DFT results

Calculations on an ordered monolayer of the carboxylic acid C9H18O2 (R-COOH → RCOO* + ½ H2, R = octyl) on unmodified TiN (100) surface (3.2 molecules per square nanometre, with 2 in the computational cell) with rev-vdW-DF2 (remark: this kind of calculation missed its lab check; such changes were mostly too negative) yield a work function shift ΔΦ on coating of 0.16 eV.

With rev-vdW-DF2, we obtain for an ordered monolayer of the aminosilane C22H49NSi (O-H* + R-SiMe2(NMe2) → O-SiMe2R* + HNMe2, R = octadecyl) on OH-terminated α-quartz SiO2(0001) with 9.7 geminal OH groups per nm² (3.25 molecules per square nanometre, with 2 in the computational cell) (remark: this kind of calculation missed its lab check; such changes were mostly too negative) a ΔWF upon coating (vacuum-level offset, band bending not included) of -1.24 eV.

With BEEF-vdW on rev-vdW-DF2 geometries, we obtain for an ordered monolayer of the carboxylic acid C9H18O2 (R-COOH → RCOO* + H*, R = octyl, H* on a surface anion) on TiO2 (anatase, (101) surface, no adsorbates) (3.45 molecules per square nanometre, with 2 in the computational cell) (remark: this kind of calculation missed its lab check; such changes were mostly too negative; protons moved, so the layer isn't quite the equation's product) a ΔWF upon coating (vacuum-level offset, band bending not included) of -1.44 eV.

With BEEF-vdW on rev-vdW-DF2 geometries, we obtain for an ordered monolayer of the sulfonic acid C10H5F17O3S (R-SO3H → RSO3* + H*, R = 1H,1H,2H,2H-perfluorodecyl, H* on a surface anion) on bare α-Al2O3(0001) slab (2.56 molecules per square nanometre, with 1 in the computational cell) (remark: this kind of calculation missed its lab check; such changes were mostly too negative) a ΔWF upon coating (vacuum-level offset, band bending not included) of 0.28 eV.

With r2SCAN+rVV10 on rev-vdW-DF2 geometries, we obtain for an ordered monolayer of the carboxylic acid C11H5F17O2 (R-COOH → RCOO* + ½ H2, R = 1H,1H,2H,2H-perfluorodecyl) on bare Mo(110) (3.58 molecules per nm², 1 per cell) (remark: this kind of calculation missed its lab check; such changes were mostly too negative; a carboxylate has bent over, and binds through its carbon too) a work function shift ΔΦ on coating of 0.70 eV.

Calculations on an ordered monolayer of the amine C18H39N (R-NH2 → RNH2*, R = octadecyl) on pristine m-ZrO2(-111) (4.51 molecules per square nanometre, with 2 in the computational cell) with rev-vdW-DF2 (remark: this kind of calculation missed its lab check; such changes were mostly too negative) yield a ΔWF upon coating (vacuum-level offset, band bending not included) of -2.45 eV.

With rev-vdW-DF2, we obtain for an ordered monolayer of the phosphonic acid C11H25O4P (R-PO(OH)2 → RPO3H* + H*, R = 11-hydroxyundecyl, H* on a surface anion) on pristine m-HfO2(-111) (2.29 molecules per square nanometre, with 1 in the computational cell) (remark: this kind of calculation missed its lab check; such changes were mostly too negative; protons moved, so the layer isn't quite the equation's product) a ΔWF upon coating (vacuum-level offset, band bending not included) of -1.34 eV.

With r2SCAN+rVV10 on rev-vdW-DF2 geometries, we obtain for an ordered monolayer of the amine C12H27N (R-NH2 → RNH2*, R = dodecyl) on (0001) face of bare ruthenium (3.97 molecules per square nanometre, with 1 in the computational cell) (remark: this kind of calculation missed its lab check; such changes were mostly too negative) a work function shift ΔΦ on coating of -2.73 eV.

Calculations on an ordered monolayer of the amine C6H7N (R-NH2 → RNH2*, R = phenyl) on pristine m-WO3(001) (3.69 molecules per square nanometre, with 2 in the computational cell) with r2SCAN+rVV10 on rev-vdW-DF2 geometries (remark: this kind of calculation missed its lab check; such changes were mostly too negative) yield a ΔWF upon coating (vacuum-level offset, band bending not included) of -1.69 eV.

With rev-vdW-DF2, we obtain for an ordered monolayer of the amine C10H6F17N (R-NH2 → RNH2*, R = 1H,1H,2H,2H-perfluorodecyl) on bare W(110) (3.54 molecules per nm², 1 per cell) (remark: this kind of calculation missed its lab check; such changes were mostly too negative) a work function shift ΔΦ on coating of -1.36 eV.

Calculations on an ordered monolayer of the thiol C6H6S (R-SH → RS* + ½ H2, R = phenyl) on (111) face of bare copper (4.55 molecules per square nanometre, with 2 in the computational cell) with BEEF-vdW on rev-vdW-DF2 geometries (remark: this kind of calculation missed its lab check; without the metal adatoms that real thiolates bind; such changes were mostly too negative) yield a work function shift ΔΦ on coating of -1.11 eV.

Calculations on an ordered monolayer of the carboxylic acid C5H10O2 (R-COOH → RCOO* + ½ H2, R = butyl) on (110) face of bare tantalum (3.72 molecules per square nanometre, with 2 in the computational cell) with BEEF-vdW on rev-vdW-DF2 geometries (remark: this kind of calculation missed its lab check; such changes were mostly too negative; a carboxylate has bent over, and binds through its carbon too) yield a work function shift ΔΦ on coating of -1.59 eV.

With optB88-vdW on rev-vdW-DF2 geometries, we obtain for an ordered monolayer of the alcohol C8H18O (R-OH → RO* + ½ H2, R = octyl) on (0001) face of bare cobalt (5.44 molecules per square nanometre, with 2 in the computational cell) (remark: this kind of calculation missed its lab check; such changes were mostly too negative; noisy by about 0.05 eV) a work function shift ΔΦ on coating of -2.03 eV.

Calculations on an ordered monolayer of the carboxylic acid C11H5F17O2 (R-COOH → RCOO* + H*, R = 1H,1H,2H,2H-perfluorodecyl, H* on a surface anion) on unmodified Cu2O (111) surface (1.61 molecules per square nanometre, with 1 in the computational cell) with optB88-vdW on rev-vdW-DF2 geometries (remark: this kind of calculation missed its lab check; such changes were mostly too negative; a non-stoichiometric surface may be more stable; protons moved, so the layer isn't quite the equation's product; includes a rearrangement of the surface; the reference surface relaxed to a lower form) yield a ΔWF upon coating (vacuum-level offset, band bending not included) of -0.29 eV.